DFT results

Crystal	System	Method	Remark	Result
a bilayer of PtSSe (Se-Pt-S from the bottom) on H-MoTe2 in AbA AcB stacking	sites lettered from the bottom, anions in capitals, strained to a common lattice	HSE06-D3(BJ) on r²SCAN+rVV10 geometries	not checked against measurements	potential step ΔV (upper minus lower vacuum) -811.9 mV
protolytic elimination of HCl from MoOCl4 + PH3 to form MoO(PH2)Cl3 in the gas phase	-	transition-state theory with Eckart tunneling on ωB97M-V//ωB97X-D3(BJ)	this method missed its lab check on rates	log₁₀ reaction probability per collision (100 °C, high-pressure limit) -12.8; log₁₀ reaction probability per collision (200 °C, high-pressure limit) -11.0; log₁₀ reaction probability per collision (300 °C, high-pressure limit) -9.9; log₁₀ reaction probability per collision (400 °C, high-pressure limit) -9.0